HISS gives LaYO3 in C2/m (remark: doubtful: the cell and its end members may not have kept one structure) a mixing energy relative to La<sub>2</sub>O<sub>3</sub> and Y<sub>2</sub>O<sub>3</sub> in the P-3m1 structure of 30.47 meV atom⁻¹.